Calculated properties

According to DFT (r2SCAN), the H_i-S_O associate in m-hafnium oxide (on the O site with 3 Hf neighbours at a mean 2.08 Å, net spin 0 μB at charge +3 and 1 μB at charge +2) (remark: it has rearranged away from the named sites; one charge is never the lowest (negative U); the host also self-traps holes; such barriers missed their lab check, and real ones can be far lower) has a classical hole capture barrier at charge +2 from the configuration coordinate diagram of 0.10 eV and a ΔE_b for h⁺ capture (Marcus), initial charge state +2 of 0.06 eV.
According to HISS, V_Ga in gallium antimonide (net spin 1 μB at charge -2 and 0 μB at charge -3) (remark: such barriers missed their lab check, and real ones can be far lower) has an electron capture barrier E_b (classical, CCD, initial charge state q = -2) of 0.12 eV, a Marcus barrier for electron capture in charge state -2 of 0.26 eV and a ΔE_b for h⁺ capture (Marcus), initial charge state -3 of 0.35 eV.
At the DFT (r2SCAN) level, C_i in monoclinic zirconia (space group P2_1/c) (net spin 0 μB at charge 0 and 1 μB at charge -1, in a metastable form at charge 0) (remark: one charge is never the lowest (negative U); the host also self-traps holes; such barriers missed their lab check, and real ones can be far lower) shows a classical hole capture barrier at charge -1 from the configuration coordinate diagram of 0.63 eV and a ΔE_b for h⁺ capture (Marcus), initial charge state -1 of 0.45 eV.
According to HISS, the V_Ga-S_O associate in β-gallium oxide (on the Ga site with 4 O neighbours at a mean 1.84 Å and the O site with 3 Ga neighbours at a mean 1.91 Å, net spin 0 μB at charge -1 and 1 μB at charge -2, in a metastable form at charge -1) (remark: the same atoms are lower as another defect; a lower electronic state was found; one charge is never the lowest (negative U); one vibration describes it poorly; such barriers missed their lab check, and real ones can be far lower) has an electron capture barrier E_b (classical, CCD, initial charge state q = -1) of 0.29 eV.
At the hybrid DFT (HSE06) level, Au_In in cubic indium oxide (on the In site with 6 O neighbours at a mean 2.18 Å, net spin 1 μB at charge +1 and 0 μB at charge 0, in a metastable form at charge 0) (remark: one charge is never the lowest (negative U); the host also self-traps holes; such barriers missed their lab check, and real ones can be far lower) shows a classical hole capture barrier at charge 0 from the configuration coordinate diagram of 0.08 eV and a ΔE_b for h⁺ capture (Marcus), initial charge state 0 of 0.05 eV.
At the DFT (r2SCAN) level, N_i in aluminum nitride (net spin 0 μB at charge +3 and 1 μB at charge +2) (remark: the carrier changes its orbital on the way; one charge would lose its carrier to a band; one vibration describes it poorly; from an extrapolated curve; such barriers missed their lab check, and real ones can be far lower) shows a classical hole capture barrier at charge +2 from the configuration coordinate diagram of 0.94 eV.
At the hybrid DFT (HSE06) level, the V_As-Ga_As associate in gallium arsenide (net spin 1 μB at charge 0 and 0 μB at charge -1, in a metastable form at charge -1) (remark: such barriers missed their lab check, and real ones can be far lower) shows an electron capture barrier E_b (classical, CCD, initial charge state q = 0) of 0.36 eV, a Marcus barrier for electron capture in charge state 0 of 0.35 eV and a ΔE_b for h⁺ capture (Marcus), initial charge state -1 of 0.16 eV.
According to HISS, a vacancy of Zn next to interstitial H in wurtzite ZnO (space group P63mc) (net spin 1 μB at charge 0 and 0 μB at charge -1) (remark: such barriers missed their lab check, and real ones can be far lower) has an electron capture barrier E_b (classical, CCD, initial charge state q = 0) of 0.28 eV, a Marcus barrier for electron capture in charge state 0 of 0.39 eV and a ΔE_b for h⁺ capture (Marcus), initial charge state -1 of 0.01 eV.
According to hybrid DFT (HSE06), the In_Ge-In_Ge associate in germanium (net spin 1 μB at charge -1 and 0 μB at charge -2) (remark: the pair isn't bound at some charges; such barriers missed their lab check, and real ones can be far lower) has an electron capture barrier E_b (classical, CCD, initial charge state q = -1) of 0.00 eV, a Marcus barrier for electron capture in charge state -1 of 0.00 eV and a ΔE_b for h⁺ capture (Marcus), initial charge state -2 of 0.33 eV.
According to hybrid DFT (HSE06), the Mg_Si-B_Si associate in 4H-silicon carbide (on the quasi-cubic site of Si and the quasi-cubic site of Si, net spin 2 μB at charge +1 and 3 μB at charge 0) (remark: the spin is unsure; a lower electronic state was found; from an extrapolated curve; such barriers missed their lab check, and real ones can be far lower) has an electron capture barrier E_b (classical, CCD, initial charge state q = +1) of 0.10 eV.
According to DD-r²SCAN, the V_Ga-Si_Ga associate in gallium nitride (net spin 1 μB at charge +1 and 2 μB at charge 0) (remark: the spin is unsure; may be a broken-symmetry spin state; the carrier changes its orbital on the way; such barriers missed their lab check, and real ones can be far lower) has a classical hole capture barrier at charge 0 from the configuration coordinate diagram of 0.17 eV and a ΔE_b for h⁺ capture (Marcus), initial charge state 0 of 0.18 eV.
At the DFT (r2SCAN) level, the Te_Si-Sn_Si associate in silicon (net spin 1 μB at charge +1 and 0 μB at charge 0) (remark: depends on the cell's size; such barriers missed their lab check, and real ones can be far lower) shows an electron capture barrier E_b (classical, CCD, initial charge state q = +1) of 0.23 eV and a Marcus barrier for electron capture in charge state +1 of 0.14 eV.
At the HISS level, Zn_Ti in antiferrodistortive strontium titanate (net spin 0 μB at charge 0 and 1 μB at charge -1) (remark: one charge is never the lowest (negative U); one vibration describes it poorly; depends on the cell's size; may include a distortion of the host itself; from an extrapolated curve; such barriers missed their lab check, and real ones can be far lower) shows an electron capture barrier E_b (classical, CCD, initial charge state q = 0) of 0.37 eV, a Marcus barrier for electron capture in charge state 0 of 0.25 eV and a ΔE_b for h⁺ capture (Marcus), initial charge state -1 of 0.42 eV.
According to HISS, La_Hf in HZO (space group Pc) (net spin 2 μB at charge +1 and 1 μB at charge 0) (remark: the same atoms are lower as another defect; the host also self-traps holes; from an extrapolated curve; such barriers missed their lab check, and real ones can be far lower) has a classical hole capture barrier at charge 0 from the configuration coordinate diagram of 0.01 eV and a ΔE_b for h⁺ capture (Marcus), initial charge state 0 of 0.02 eV.
At the DFT (r2SCAN) level, the Na_i-Hf_Si associate in α-quartz silica (net spin 1 μB at charge 0 and 0 μB at charge -1) (remark: one charge is never the lowest (negative U); one vibration describes it poorly; from an extrapolated curve; such barriers missed their lab check, and real ones can be far lower) shows an electron capture barrier E_b (classical, CCD, initial charge state q = 0) of 0.94 eV, a Marcus barrier for electron capture in charge state 0 of 0.13 eV and a ΔE_b for h⁺ capture (Marcus), initial charge state -1 of 0.44 eV.
According to hybrid DFT (HSE06), Te_O in alpha-alumina (space group R-3c) (net spin 1 μB at charge +1 and 0 μB at charge 0) (remark: from an extrapolated curve; such barriers missed their lab check, and real ones can be far lower) has a classical hole capture barrier at charge 0 from the configuration coordinate diagram of 1.51 eV.